Calculated properties

crystal  symmetry  case  functional  result
In3RhGa2  Immm, No. 71  -  MACE-MPA-0 (machine-learned potential)  E_f -0.17 eV per atom
MgCdGe2P3As  P1  -  WC  m_e* 0.10 m0
CaAu  Cmcm, No. 63  -  r²SCAN+SOC  DOS near E_F (about ±0.2 eV) 0.589 states/eV per atom; mean magnitude of the group velocity on the Fermi surface 5.074 10⁵ m/s
Cd3Hg3Se2Te4  Cm, No. 8  under uniaxial strain of +2.4% in the [010] direction, other dimensions fixed  r²SCAN+rVV10  strain energy E_s 3.682 meV/atom; applied uniaxial stress (σ > 0 for tension) 1.488 GPa